DFT results

Compound & Space group & System & Functional & Remark & Result \\
\hline
trigonal Hf2SnS6 & No. 162 & freestanding sheet, 3-layer stack & TM & - & CBM depth below vacuum 5.71 eV \\
GdP & Fm-3m & - & LDA (VWN) & - & magnetic moment 3.49 μB/atom \\
Ni & - & substitutional W impurity, 1 in every 27 substituted & HISS & doubtful: the cell isn't fully relaxed & density of states N(E) averaged over approximately EF ± 0.4 eV 0.242 states/eV per atom; spin polarization near EF 21.32 %; M_tot per cell 23.05 μB; largest local magnetic moment (spin contribution) 1.121 μB \\
tetragonal LaCuIrGe2 & No. 119 & Co replacing Ir, 1 in every 5 substituted & PBEsol+DMFT & - & long-time d-shell moment in the paramagnet (maximum over sites) 1.008 μB; highest instantaneous on-site magnetic moment of the d electrons 1.589 μB \\